Compound; Case; Method; Remark; Mean formation energy per adsorbate (1.0 per nm², against CH4(g) and H2(g)) [eV]; Mean formation energy per adsorbate (4.1 per nm², against CH4(g) and H2(g)) [eV]; Mean formation energy per adsorbate (6.2 per nm², against CH4(g) and H2(g)) [eV]; Mean formation energy per adsorbate (8.2 per nm², against CH4(g) and H2(g)) [eV]; Mean formation energy per adsorbate (10.3 per nm², against CH4(g) and H2(g)) [eV]; Mean formation energy per adsorbate (12.3 per nm², against CH4(g) and H2(g)) [eV]
an adlayer of CH on Si-terminated TiSi(210) (axes b < c < a); 0.97 nm² cell; optB88-vdW//rev-vdW-DF2; not checked against measurements; 1.17; 1.23; 1.34; 1.42; 1.49; 1.61